Calculated properties

## ordered Sn₀.₅Ge₀.₅ in P6̄m2, -1% uniaxial strain along [0001]
GFN1-xTB (tight binding) results
atomic volume: 28 A^3/atom

## Ti₂Ge in P4/nmm
vdW-DF2 results
DOS near EF (about ±0.2 eV): 1.013 states/eV per atom
relative total energy (P6̄2m phase taken as zero): 12.04 meV per atom